Relaxed structures from a DFT study of In on Pd's site at the 1/2⟨110⟩ edge dislocation in Pd (Fm-3m)

They can include metastable forms and reference structures, such as a clean host or a free molecule. Learned potentials proposed many of the starting structures, and made any amorphous part.

The defect in the dipole's cell (InPd743), relaxed in PBEsol with the first 502 atoms held:
744
Lattice="42.7653 0 0 0.0709 26.8455 2.3746 0 0 9.4982" pbc="T T T"
Pd 19.952 1.072 0.744
Pd 17.099 1.223 0.717
Pd 2.759 1.301 0.702
Pd 5.615 1.403 0.681
Pd 8.49 1.445 0.675
Pd 11.375 1.429 0.677
Pd 14.242 1.353 0.69
Pd 17.703 7.836 0.699
Pd 22.799 0.926 0.769
Pd 15.075 7.994 0.783
Pd 4.701 8.055 0.832
Pd 12.482 8.064 0.921
Pd 9.889 8.043 1.013
Pd 7.291 8.064 0.969
Pd 15.761 3.484 1.424
Pd 4.111 3.552 1.403
Pd 7.01 3.616 1.367
Pd 9.948 3.619 1.358
Pd 12.875 3.589 1.381
Pd 21.464 3.19 1.493
Pd 18.623 3.336 1.463
Pd 21.853 9.876 1.502
Pd 19.187 10.027 1.525
Pd 24.655 16.544 1.531
Pd 27.312 16.476 1.466
Pd 16.535 10.191 1.566
Pd 3.267 10.27 1.586
Pd 5.924 10.349 1.65
Pd 13.882 10.313 1.624
Pd 22.004 16.691 1.582
Pd 40.577 16.795 1.613
Pd 0.483 16.94 1.633
Pd 19.348 16.853 1.617
Pd 16.674 16.993 1.633
Pd 3.171 17.056 1.639
Pd 5.872 17.128 1.643
Pd 11.281 17.143 1.644
Pd 13.982 17.092 1.639
Pd 8.577 17.154 1.645
Pd 11.226 10.348 1.686
Pd 8.577 10.352 1.699
Pd 8.475 5.786 1.98
Pd 11.438 5.781 2
Pd 14.426 5.729 2.107
Pd 5.493 5.775 2.059
Pd 28.671 18.769 2.139
Pd 31.27 18.771 2.126
Pd 20.17 5.457 2.229
Pd 17.334 5.599 2.187
Pd 2.546 5.68 2.16
Pd 33.861 18.747 2.239
Pd 22.97 5.331 2.259
Pd 23.247 12.076 2.317
Pd 20.579 12.222 2.337
Pd 26.081 18.765 2.265
Pd 4.317 26.004 2.342
Pd 12.827 26.043 2.337
Pd 7.152 26.075 2.332
Pd 9.99 26.089 2.332
Pd 17.918 12.384 2.362
Pd 1.894 12.47 2.375
Pd 15.253 12.525 2.39
Pd 4.564 12.58 2.404
Pd 7.238 12.622 2.434
Pd 9.909 12.623 2.443
Pd 12.581 12.602 2.422
Pd 36.459 18.837 2.372
Pd 23.479 18.884 2.389
Pd 20.831 19.043 2.447
Pd 39.099 18.989 2.442
Pd 4.473 19.346 2.444
Pd 15.414 19.299 2.449
Pd 7.209 19.397 2.438
Pd 9.945 19.406 2.438
Pd 12.681 19.374 2.441
Pd 27.077 25.413 2.45
Pd 24.215 25.512 2.43
Pd 21.361 25.654 2.402
Pd 41.402 25.748 2.385
Pd 18.509 25.806 2.376
Pd 1.48 25.888 2.362
Pd 15.665 25.943 2.352
Pd 41.786 19.131 2.461
Pd 18.136 19.185 2.457
Pd 1.74 19.254 2.455
Pd 9.933 1.444 3.05
Pd 21.734 7.62 3.048
Pd 21.376 0.997 3.132
Pd 18.526 1.148 3.105
Pd 1.333 1.235 3.09
Pd 15.671 1.293 3.078
Pd 4.186 1.359 3.065
Pd 7.05 1.432 3.051
Pd 12.811 1.399 3.056
Pd 19.036 7.759 3.056
Pd 16.382 7.917 3.107
Pd 3.401 8 3.143
Pd 24.613 14.282 3.111
Pd 21.947 14.417 3.14
Pd 24.219 0.863 3.154
Pd 13.777 8.047 3.224
Pd 19.286 14.579 3.166
Pd 0.533 14.671 3.181
Pd 16.62 14.729 3.186
Pd 3.207 14.797 3.197
Pd 13.942 14.833 3.203
Pd 5.89 14.87 3.212
Pd 8.575 14.893 3.223
Pd 11.259 14.882 3.219
Pd 3.027 21.535 3.233
Pd 16.91 21.475 3.249
Pd 5.805 21.612 3.218
Pd 8.577 21.646 3.212
Pd 11.348 21.633 3.215
Pd 14.124 21.575 3.226
Pd 5.997 8.076 3.279
Pd 22.554 21.204 3.323
Pd 37.345 21.156 3.336
Pd 19.713 21.346 3.279
Pd 40.196 21.293 3.289
Pd 0.238 21.423 3.258
Pd 8.589 8.047 3.383
Pd 11.187 8.053 3.356
Pd 25.473 21.079 3.41
Pd 34.409 21.052 3.43
Pd 28.462 21.038 3.511
Pd 31.424 21.034 3.52
Pd 8.476 3.621 3.733
Pd 11.417 3.611 3.74
Pd 17.194 3.412 3.819
Pd 2.674 3.493 3.799
Pd 14.322 3.546 3.776
Pd 5.555 3.595 3.758
Pd 22.878 3.124 3.88
Pd 20.046 3.261 3.853
Pd 23.193 9.812 3.871
Pd 20.518 9.949 3.886
Pd 17.86 10.109 3.918
Pd 1.941 10.2 3.935
Pd 25.983 16.498 3.874
Pd 23.329 16.611 3.933
Pd 4.595 10.321 3.991
Pd 12.553 10.34 4.032
Pd 15.209 10.262 3.968
Pd 20.678 16.774 3.976
Pd 18.014 16.927 4.001
Pd 41.91 16.87 4
Pd 1.825 17.003 4.012
Pd 15.33 17.049 4.011
Pd 4.52 17.098 4.015
Pd 7.224 17.146 4.019
Pd 12.632 17.124 4.016
Pd 9.929 17.153 4.02
Pd 21.264 23.466 4.046
Pd 18.42 23.614 4.015
Pd 41.49 23.557 4.024
Pd 1.553 23.69 3.998
Pd 15.594 23.741 3.99
Pd 4.367 23.796 3.978
Pd 12.782 23.831 3.973
Pd 7.174 23.86 3.968
Pd 9.977 23.872 3.967
Pd 9.901 10.349 4.076
Pd 7.252 10.355 4.055
Pd 27.017 23.224 4.127
Pd 29.948 23.201 4.147
Pd 32.884 23.208 4.133
Pd 24.128 23.321 4.086
Pd 35.778 23.281 4.095
Pd 38.644 23.414 4.054
Pd 6.989 5.788 4.382
Pd 9.954 5.783 4.352
Pd 12.933 5.767 4.423
Pd 4.006 5.738 4.491
Pd 15.892 5.67 4.529
Pd 29.97 18.778 4.488
Pd 32.567 18.753 4.546
Pd 21.572 5.391 4.62
Pd 18.758 5.527 4.585
Pd 27.376 18.756 4.569
Pd 21.912 12.145 4.7
Pd 19.249 12.303 4.723
Pd 24.784 18.811 4.709
Pd 35.158 18.776 4.685
Pd 42.824 25.82 4.747
Pd 17.086 25.878 4.738
Pd 2.899 25.951 4.726
Pd 5.735 26.046 4.71
Pd 14.246 25.999 4.718
Pd 8.571 26.089 4.706
Pd 11.409 26.073 4.708
Pd 3.228 12.533 4.763
Pd 16.587 12.46 4.75
Pd 5.901 12.609 4.794
Pd 8.574 12.625 4.817
Pd 11.244 12.617 4.81
Pd 13.917 12.572 4.78
Pd 37.772 18.913 4.79
Pd 22.162 18.965 4.8
Pd 19.489 19.117 4.83
Pd 40.437 19.062 4.831
Pd 0.378 19.195 4.834
Pd 16.778 19.246 4.829
Pd 3.105 19.305 4.824
Pd 14.048 19.342 4.819
Pd 5.841 19.377 4.815
Pd 8.577 19.406 4.812
Pd 11.313 19.395 4.813
Pd 25.645 25.455 4.817
Pd 22.787 25.58 4.791
Pd 19.934 25.73 4.764
Pd 5.615 1.403 5.43
Pd 8.49 1.445 5.424
Pd 11.375 1.429 5.426
Pd 14.242 1.353 5.44
Pd 20.381 7.686 5.423
Pd 17.703 7.836 5.448
Pd 22.799 0.926 5.518
Pd 19.952 1.072 5.493
Pd 17.099 1.223 5.466
Pd 2.759 1.301 5.452
Pd 15.075 7.994 5.532
Pd 23.279 14.343 5.501
Pd 20.617 14.498 5.528
Pd 4.701 8.055 5.581
Pd 1.869 14.739 5.564
Pd 17.954 14.658 5.551
Pd 4.548 14.841 5.579
Pd 15.282 14.788 5.569
Pd 7.233 14.886 5.593
Pd 9.917 14.891 5.597
Pd 12.601 14.864 5.586
Pd 18.308 21.413 5.638
Pd 41.603 21.359 5.647
Pd 1.634 21.482 5.619
Pd 15.515 21.529 5.611
Pd 4.417 21.579 5.599
Pd 7.191 21.635 5.588
Pd 9.963 21.645 5.587
Pd 12.735 21.609 5.594
Pd 7.291 8.064 5.718
Pd 12.482 8.064 5.67
Pd 24 21.135 5.733
Pd 35.89 21.095 5.75
Pd 38.778 21.224 5.683
Pd 21.126 21.276 5.673
Pd 9.889 8.043 5.763
Pd 26.969 21.048 5.843
Pd 29.944 21.037 5.902
Pd 32.912 21.034 5.86
Pd 7.01 3.616 6.116
Pd 9.948 3.619 6.107
Pd 12.875 3.589 6.13
Pd 21.464 3.19 6.242
Pd 18.623 3.336 6.212
Pd 15.761 3.484 6.173
Pd 4.111 3.552 6.153
Pd 27.312 16.476 6.215
Pd 21.853 9.876 6.251
Pd 19.187 10.027 6.274
Pd 16.535 10.191 6.316
Pd 3.267 10.27 6.336
Pd 24.655 16.544 6.28
Pd 22.004 16.691 6.331
Pd 5.771 23.834 6.346
Pd 8.575 23.873 6.341
Pd 11.379 23.858 6.343
Pd 5.924 10.349 6.399
Pd 11.226 10.348 6.435
Pd 13.882 10.313 6.373
Pd 8.577 10.352 6.448
Pd 40.577 16.795 6.362
Pd 0.483 16.94 6.382
Pd 19.348 16.853 6.366
Pd 16.674 16.993 6.382
Pd 3.171 17.056 6.388
Pd 5.872 17.128 6.392
Pd 11.281 17.143 6.393
Pd 13.982 17.092 6.388
Pd 8.577 17.154 6.395
Pd 37.213 23.344 6.448
Pd 22.693 23.391 6.439
Pd 19.839 23.541 6.404
Pd 40.069 23.486 6.413
Pd 0.141 23.626 6.385
Pd 2.961 23.748 6.362
Pd 17.005 23.681 6.376
Pd 14.187 23.792 6.355
Pd 28.478 23.206 6.516
Pd 31.42 23.2 6.519
Pd 34.336 23.234 6.49
Pd 25.568 23.262 6.482
Pd 8.475 5.786 6.729
Pd 11.438 5.781 6.749
Pd 5.493 5.775 6.808
Pd 17.334 5.599 6.937
Pd 2.546 5.68 6.909
Pd 14.426 5.729 6.856
Pd 28.671 18.769 6.888
Pd 31.27 18.771 6.875
Pd 22.97 5.331 7.008
Pd 20.17 5.457 6.978
Pd 33.861 18.747 6.988
Pd 26.081 18.765 7.015
Pd 23.247 12.076 7.066
Pd 20.579 12.222 7.086
Pd 17.918 12.384 7.111
Pd 1.894 12.47 7.124
Pd 15.253 12.525 7.139
Pd 36.459 18.837 7.121
Pd 23.479 18.884 7.138
Pd 41.402 25.748 7.134
Pd 18.509 25.806 7.125
Pd 1.48 25.888 7.111
Pd 15.665 25.943 7.102
Pd 4.317 26.004 7.091
Pd 12.827 26.043 7.086
Pd 7.152 26.075 7.082
Pd 9.99 26.089 7.081
Pd 4.564 12.58 7.153
Pd 7.238 12.622 7.183
Pd 9.909 12.623 7.192
Pd 12.581 12.602 7.171
Pd 20.831 19.043 7.196
Pd 39.099 18.989 7.191
Pd 41.786 19.131 7.21
Pd 18.136 19.185 7.206
Pd 1.74 19.254 7.204
Pd 4.473 19.346 7.193
Pd 15.414 19.299 7.198
Pd 7.209 19.397 7.187
Pd 9.945 19.406 7.187
Pd 12.681 19.374 7.19
Pd 27.077 25.413 7.199
Pd 24.215 25.512 7.179
Pd 21.361 25.654 7.152
Pd 1.333 1.235 7.839
Pd 15.671 1.293 7.827
Pd 4.186 1.359 7.814
Pd 7.05 1.432 7.799
Pd 9.933 1.444 7.799
Pd 12.811 1.399 7.805
Pd 21.734 7.62 7.797
Pd 19.036 7.759 7.804
Pd 24.219 0.863 7.903
Pd 21.376 0.997 7.88
Pd 18.526 1.148 7.854
Pd 16.382 7.917 7.856
Pd 3.401 8 7.892
Pd 24.613 14.282 7.861
Pd 21.947 14.417 7.889
Pd 19.286 14.579 7.915
Pd 0.533 14.671 7.93
Pd 16.62 14.729 7.935
Pd 3.207 14.797 7.946
Pd 13.777 8.047 7.973
Pd 5.997 8.076 8.028
Pd 13.942 14.833 7.953
Pd 5.89 14.87 7.961
Pd 8.575 14.893 7.972
Pd 11.259 14.883 7.968
Pd 19.713 21.346 8.029
Pd 40.196 21.293 8.038
Pd 0.238 21.423 8.007
Pd 3.027 21.535 7.982
Pd 16.91 21.475 7.998
Pd 5.805 21.612 7.967
Pd 8.577 21.646 7.961
Pd 11.348 21.633 7.964
Pd 14.124 21.575 7.975
Pd 8.589 8.047 8.132
Pd 11.187 8.053 8.105
Pd 22.554 21.204 8.073
Pd 37.345 21.156 8.085
Pd 25.473 21.079 8.159
Pd 34.409 21.052 8.179
Pd 28.462 21.038 8.261
Pd 31.423 21.034 8.269
Pd 2.674 3.493 8.548
Pd 14.322 3.546 8.525
Pd 5.555 3.595 8.507
Pd 8.476 3.621 8.482
Pd 11.417 3.611 8.489
Pd 22.878 3.124 8.629
Pd 20.046 3.261 8.602
Pd 17.194 3.412 8.568
Pd 23.193 9.812 8.62
Pd 20.518 9.949 8.635
Pd 25.983 16.498 8.622
Pd 17.86 10.109 8.667
Pd 1.941 10.2 8.684
Pd 4.595 10.321 8.74
Pd 15.209 10.262 8.717
Pd 23.329 16.611 8.682
Pd 20.678 16.774 8.725
Pd 18.014 16.927 8.75
Pd 41.91 16.87 8.749
Pd 1.553 23.69 8.748
Pd 15.594 23.741 8.739
Pd 4.367 23.796 8.727
Pd 12.782 23.831 8.722
Pd 7.174 23.86 8.717
Pd 9.977 23.872 8.716
Pd 9.901 10.349 8.825
Pd 12.553 10.34 8.781
Pd 7.252 10.355 8.804
Pd 1.825 17.003 8.761
Pd 15.33 17.049 8.76
Pd 4.52 17.098 8.764
Pd 7.224 17.146 8.768
Pd 12.632 17.124 8.765
Pd 9.929 17.153 8.769
Pd 24.128 23.321 8.835
Pd 35.778 23.281 8.844
Pd 38.644 23.414 8.804
Pd 21.264 23.466 8.795
Pd 18.42 23.614 8.764
Pd 41.49 23.557 8.773
Pd 27.017 23.224 8.877
Pd 29.948 23.201 8.896
Pd 32.884 23.208 8.882
Pd 6.989 5.788 9.131
Pd 9.954 5.783 9.101
Pd 4.006 5.738 9.24
Pd 12.933 5.767 9.172
Pd 29.97 18.778 9.237
Pd 18.758 5.527 9.334
Pd 15.892 5.67 9.278
Pd 27.376 18.756 9.318
Pd 32.567 18.753 9.295
Pd 21.572 5.391 9.368
Pd 21.912 12.145 9.449
Pd 35.158 18.776 9.434
Pd 19.249 12.303 9.472
Pd 3.228 12.533 9.512
Pd 16.587 12.46 9.499
Pd 5.901 12.609 9.543
Pd 13.917 12.572 9.529
Pd 24.784 18.811 9.458
Pd 37.772 18.913 9.539
Pd 22.162 18.965 9.549
Pd 22.787 25.58 9.54
Pd 19.934 25.73 9.513
Pd 42.824 25.82 9.496
Pd 17.086 25.878 9.487
Pd 2.899 25.951 9.474
Pd 5.735 26.046 9.459
Pd 14.246 25.999 9.467
Pd 8.571 26.089 9.455
Pd 11.409 26.073 9.457
Pd 8.574 12.625 9.566
Pd 11.244 12.617 9.559
Pd 19.489 19.117 9.579
Pd 40.437 19.062 9.58
Pd 0.378 19.195 9.583
Pd 16.778 19.246 9.578
Pd 3.105 19.305 9.573
Pd 14.048 19.342 9.568
Pd 5.841 19.377 9.564
Pd 8.577 19.406 9.561
Pd 11.313 19.395 9.562
Pd 25.645 25.455 9.565
Pd 20.381 7.686 10.172
Pd 23.279 14.343 10.25
Pd 20.617 14.498 10.277
Pd 1.869 14.739 10.313
Pd 17.954 14.658 10.3
Pd 4.548 14.841 10.328
Pd 15.282 14.788 10.318
Pd 7.233 14.886 10.342
Pd 9.917 14.891 10.346
Pd 12.601 14.864 10.335
Pd 4.417 21.579 10.348
Pd 7.191 21.635 10.337
Pd 9.963 21.645 10.336
Pd 12.735 21.609 10.343
Pd 38.778 21.224 10.432
Pd 21.126 21.276 10.422
Pd 18.308 21.413 10.386
Pd 41.603 21.359 10.396
Pd 1.634 21.482 10.368
Pd 15.515 21.529 10.36
Pd 24 21.135 10.482
Pd 35.89 21.095 10.499
Pd 26.969 21.048 10.592
Pd 32.912 21.034 10.609
Pd 29.944 21.037 10.651
Pd 0.141 23.626 11.134
Pd 2.961 23.748 11.111
Pd 17.005 23.681 11.125
Pd 5.771 23.834 11.095
Pd 14.187 23.792 11.104
Pd 8.575 23.873 11.09
Pd 11.379 23.858 11.092
Pd 34.336 23.234 11.239
Pd 25.568 23.262 11.231
Pd 37.213 23.344 11.197
Pd 22.693 23.391 11.188
Pd 19.839 23.541 11.153
Pd 40.069 23.486 11.162
Pd 28.478 23.206 11.265
Pd 31.42 23.2 11.267
Pd 42.675 1.163 0.728
Pd 28.551 7.422 0.69
Pd 31.278 7.416 0.69
Pd 25.82 7.47 0.686
Pd 34.033 7.45 0.687
Pd 36.786 7.527 0.679
Pd 23.092 7.56 0.677
Pd 2.093 7.926 0.721
Pd 28.473 0.741 0.796
Pd 31.312 0.731 0.802
Pd 25.637 0.809 0.788
Pd 34.15 0.777 0.803
Pd 36.987 0.882 0.78
Pd 39.829 1.017 0.752
Pd 1.244 3.424 1.444
Pd 29.899 2.944 1.538
Pd 27.097 2.981 1.531
Pd 32.705 2.961 1.544
Pd 35.517 3.031 1.532
Pd 24.287 3.066 1.516
Pd 38.336 3.142 1.503
Pd 41.163 3.28 1.475
Pd 27.234 9.691 1.487
Pd 29.936 9.667 1.481
Pd 32.643 9.681 1.475
Pd 35.352 9.734 1.48
Pd 24.537 9.76 1.493
Pd 38.048 9.832 1.49
Pd 40.724 9.968 1.505
Pd 0.617 10.122 1.538
Pd 35.271 16.512 1.515
Pd 37.923 16.639 1.572
Pd 39.647 5.412 2.244
Pd 42.456 5.544 2.209
Pd 25.751 5.235 2.279
Pd 28.525 5.183 2.291
Pd 31.294 5.173 2.294
Pd 34.073 5.212 2.287
Pd 36.86 5.293 2.271
Pd 28.608 11.935 2.283
Pd 31.293 11.931 2.275
Pd 25.925 11.978 2.3
Pd 33.978 11.97 2.277
Pd 36.66 12.038 2.301
Pd 39.333 12.166 2.323
Pd 41.997 12.32 2.348
Pd 35.701 25.472 2.439
Pd 38.554 25.602 2.411
Pd 29.956 25.374 2.455
Pd 32.838 25.392 2.455
Pd 32.653 7.428 3.048
Pd 35.413 7.483 3.044
Pd 40.857 7.706 3.042
Pd 38.413 0.941 3.138
Pd 41.252 1.089 3.115
Pd 27.184 7.44 3.063
Pd 29.917 7.414 3.068
Pd 24.455 7.509 3.055
Pd 38.144 7.58 3.05
Pd 0.771 7.849 3.064
Pd 27.286 14.213 3.078
Pd 29.957 14.197 3.056
Pd 32.628 14.206 3.065
Pd 35.303 14.254 3.095
Pd 37.972 14.366 3.128
Pd 29.888 0.723 3.172
Pd 32.73 0.745 3.176
Pd 27.055 0.768 3.168
Pd 35.57 0.822 3.165
Pd 40.634 14.519 3.157
Pd 42.584 3.352 3.835
Pd 33.997 9.716 3.843
Pd 28.639 16.471 3.812
Pd 31.287 16.47 3.803
Pd 31.294 2.934 3.912
Pd 25.693 3.017 3.9
Pd 28.498 2.955 3.91
Pd 34.11 2.985 3.909
Pd 36.934 3.07 3.888
Pd 39.749 3.208 3.864
Pd 25.884 9.72 3.865
Pd 28.584 9.674 3.859
Pd 31.288 9.671 3.852
Pd 36.703 9.778 3.859
Pd 39.39 9.897 3.871
Pd 42.056 10.044 3.894
Pd 33.942 16.479 3.856
Pd 36.598 16.567 3.919
Pd 39.249 16.717 3.969
Pd 35.475 5.231 4.65
Pd 24.36 5.278 4.644
Pd 38.254 5.349 4.633
Pd 41.051 5.477 4.601
Pd 1.112 5.613 4.563
Pd 27.136 5.203 4.66
Pd 29.908 5.171 4.668
Pd 32.675 5.17 4.662
Pd 29.949 11.931 4.652
Pd 32.634 11.945 4.652
Pd 24.585 12.02 4.683
Pd 27.266 11.951 4.665
Pd 35.321 11.996 4.667
Pd 37.999 12.098 4.687
Pd 40.666 12.243 4.709
Pd 0.563 12.398 4.736
Pd 28.513 25.384 4.827
Pd 31.399 25.374 4.831
Pd 34.272 25.424 4.824
Pd 37.129 25.532 4.799
Pd 39.981 25.672 4.771
Pd 28.541 7.422 5.439
Pd 31.274 7.416 5.439
In 34.033 7.448 5.436
Pd 25.814 7.47 5.435
Pd 36.791 7.526 5.428
Pd 23.091 7.56 5.426
Pd 39.514 7.641 5.417
Pd 42.207 7.776 5.423
Pd 28.622 14.202 5.439
Pd 31.291 14.201 5.431
Pd 28.475 0.741 5.547
Pd 25.638 0.809 5.537
Pd 34.15 0.78 5.547
Pd 36.988 0.879 5.529
Pd 39.828 1.017 5.503
Pd 42.674 1.163 5.478
Pd 2.094 7.926 5.47
Pd 25.949 14.239 5.469
Pd 33.965 14.221 5.454
Pd 36.639 14.305 5.487
Pd 39.304 14.442 5.518
Pd 41.966 14.597 5.544
Pd 31.311 0.728 5.551
Pd 41.162 3.28 6.225
Pd 1.244 3.424 6.193
Pd 27.231 9.693 6.236
Pd 29.934 9.671 6.23
Pd 32.636 9.698 6.232
Pd 35.359 9.749 6.236
Pd 24.536 9.761 6.243
Pd 38.05 9.835 6.239
Pd 29.963 16.474 6.173
Pd 32.613 16.468 6.199
Pd 29.902 2.944 6.289
Pd 27.098 2.981 6.281
Pd 32.705 2.958 6.29
Pd 35.517 3.027 6.278
Pd 24.287 3.065 6.266
Pd 38.333 3.143 6.254
Pd 40.727 9.97 6.255
Pd 0.619 10.123 6.287
Pd 35.27 16.512 6.263
Pd 37.923 16.64 6.32
Pd 25.751 5.236 7.028
Pd 28.524 5.183 7.038
Pd 31.296 5.174 7.044
Pd 34.074 5.198 7.049
Pd 36.857 5.294 7.021
Pd 39.648 5.412 6.991
Pd 42.457 5.544 6.959
Pd 28.605 11.938 7.032
Pd 31.286 11.944 7.028
Pd 25.924 11.979 7.049
Pd 33.978 11.965 7.035
Pd 36.666 12.049 7.054
Pd 39.336 12.169 7.073
Pd 41.998 12.321 7.097
Pd 29.956 25.372 7.204
Pd 32.839 25.392 7.204
Pd 35.701 25.472 7.188
Pd 38.555 25.6 7.16
Pd 27.184 7.441 7.812
Pd 29.918 7.415 7.811
Pd 32.653 7.429 7.827
Pd 24.455 7.51 7.806
Pd 35.414 7.483 7.822
Pd 38.144 7.58 7.794
Pd 40.857 7.706 7.791
Pd 0.771 7.85 7.814
Pd 27.285 14.214 7.828
Pd 29.954 14.204 7.807
Pd 32.627 14.208 7.815
Pd 35.304 14.256 7.845
Pd 29.895 0.729 7.924
Pd 32.732 0.747 7.926
Pd 27.056 0.769 7.917
Pd 35.568 0.824 7.915
Pd 38.405 0.947 7.891
Pd 41.25 1.09 7.864
Pd 37.974 14.371 7.878
Pd 40.635 14.52 7.907
Pd 25.694 3.017 8.649
Pd 36.921 3.084 8.643
Pd 39.745 3.211 8.613
Pd 42.583 3.352 8.584
Pd 25.884 9.72 8.614
Pd 28.585 9.675 8.606
Pd 31.288 9.672 8.602
Pd 33.998 9.702 8.606
Pd 36.703 9.78 8.609
Pd 39.388 9.897 8.619
Pd 42.055 10.044 8.643
Pd 28.638 16.472 8.562
Pd 31.287 16.471 8.553
Pd 33.942 16.48 8.605
Pd 31.305 2.948 8.666
Pd 28.501 2.957 8.659
Pd 34.11 2.983 8.67
Pd 36.598 16.568 8.669
Pd 39.249 16.718 8.718
Pd 1.11 5.613 9.313
Pd 27.139 5.204 9.409
Pd 29.91 5.174 9.416
Pd 32.683 5.189 9.42
Pd 35.465 5.25 9.409
Pd 24.362 5.279 9.394
Pd 38.251 5.351 9.381
Pd 41.047 5.477 9.35
Pd 29.948 11.931 9.402
Pd 32.634 11.942 9.4
Pd 24.584 12.02 9.432
Pd 27.265 11.951 9.415
Pd 35.321 11.994 9.415
Pd 38 12.099 9.436
Pd 40.667 12.242 9.459
Pd 0.563 12.398 9.485
Pd 37.128 25.533 9.549
Pd 39.979 25.674 9.521
Pd 28.514 25.386 9.578
Pd 31.4 25.376 9.58
Pd 34.272 25.425 9.573
Pd 39.503 7.64 10.166
Pd 42.201 7.776 10.172
Pd 25.949 14.239 10.219
Pd 28.621 14.202 10.189
Pd 31.292 14.199 10.181
Pd 33.966 14.225 10.2
Pd 36.639 14.303 10.236
Pd 39.304 14.441 10.267
Pd 41.966 14.597 10.294
Pd 29.963 16.472 10.923
Pd 32.613 16.469 10.948
